DFT results

At the r2SCAN+rVV10 level, CsPdF₅ (space group #2) shows a ρ_calc of 4.75 g/cm³, a formation energy with respect to competing phases of 8 meV/atom and an atomization energy per atom of 3.44 eV per atom.
At the PBE level, NbS2Cl2 (space group C2/m) shows a ρ_calc of 2.82 g/cm³, a formation energy with respect to competing phases of -33 meV/atom and an atomization energy per atom of 4.26 eV per atom. When NbS2Cl2 (monoclinic, C2/m) is measured, the density is 3.45 g/cm³ (X-ray density).
According to r2SCAN+rVV10, lithium ozonide (LiO₃) (space group #44) has a site magnetic moment (max.) of 0.27 μB and a saturation magnetic polarisation J_s of 0.00 T.
According to r²SCAN, Tl₂PdBrF₃ (space group #38) has a total magnetic moment per atom of 0.0 μ_B/atom.
According to r2SCAN+rVV10, barium monoferrite (BaFe₂S₄) (space group #87) has a site magnetic moment (max.) of 3.12 μB and a saturation magnetic polarisation J_s of 0.00 T.
At the HSE06 level, Cs₂Hg(SeO₃)₂ (space group #166) shows a theoretical lowest direct bandgap of 3.70 eV.
At the r2SCAN+rVV10 level, AgBiOBr₂ (space group #129) shows a theoretical lowest direct bandgap of 1.69 eV.
According to r2SCAN+rVV10, Ag₂TeSe₃ (space group #185) has a formation energy per atom of 0.0 eV per atom.